Calculated properties

According to DFT (r2SCAN), C on Si's site in α-quartz SiO2 in P3221 (charge 0, atom: O with 1 C at 1.40 Å and 1 Si at 1.64 Å, 1.4 Å from the defect) has a Bader charge of O (ground state) of -1.39 e and a change in the Bader charge of O (from the perfect crystal) of 0.23 e. According to DFT (r2SCAN), a nitrogen dopant on an oxygen site in monoclinic hafnium(IV) oxide in #14 (charge -1, on the O site with 4 Hf at 2.14 to 2.25 Å, atom: O with 3 Hf at 2.02 to 2.15 Å and 1 N at 2.57 Å, 2.6 Å from the defect) has a Bader charge of O (ground state) of -1.29 e and a change in the Bader charge of O (from the perfect crystal) of 0.00 e.